HSE06-D3(BJ)//r2SCAN+rVV10 gives the reaction OH* + FC6H4NH2 → C6H5FN* + H2O on a-SiO<sub>2</sub> (4.1 OH/nm²) (1.45 nm² cell) (remark: r2SCAN+rVV10 missed its lab check on barriers; one patch of a glass that a learned potential made; the slab has a lower form) a surface reaction barrier starting from the adsorbed state of 1.66 eV and a transition-state level, with the zero of energy at the separated reactants of 0.45 eV.